{"formula": "HBiSe2O6", "sg": "Cmc21", "case": "neutral O vacancy (site 3 of 4), 60-atom cell", "xc": "LC-ωPBE", "theoretical width of the largest electronic gap close to EF [eV]": 8.594, "theoretical energy of the lowest unoccupied state relative to the highest occupied state [eV]": 8.594}
{"formula": "NiBi2F8", "case": "neutral F vacancy (V_F) (next to 2 Ni) in a sheet, cell size N_atoms = 33", "xc": "DFT (r2SCAN)", "total magnetization of the cell [μ_B]": 5, "highest spin moment of any atom [μ_B]": 1.745}
{"formula": "CsKAcBiTe4", "sg": "P2/m, No. 10", "xc": "DFT (PBEsol)", "hole eff. mass (directional harmonic avg.) [m₀]": 0.480, "shear modulus (VRH average) [GPa]": 12.93, "Young's modulus (Voigt–Reuss–Hill average) [GPa]": 33.26, "mixing enthalpy with respect to P2/m K2AcBiTe4 and P2/m Cs2AcBiTe4 [meV per atom]": 22.17, "ν (Hill average)": 0.286, "polycrystalline P-wave velocity [km/s]": 2.758}
{"formula": "ordered In0.75Ga0.25As0.5Sb0.5", "sg": "Amm2, No. 38", "xc": "DFT (r2SCAN)", "enthalpy of formation [eV per atom]": -0.28}